Computed values

When TaNBr* → TaBr* + N* on ε-TaN(10-11) (N-terminated) is calculated with rev-vdW-DF2 (remark: the saddle has no imaginary mode on a rigid slab), the Ta-N separation at the saddle point for the dissociating bond is 3.34 Å, the net atomic Bader charges summed over the adsorbate in the transition state is -0.60 e and the ZPE difference between transition state and initial state is -0.03 eV.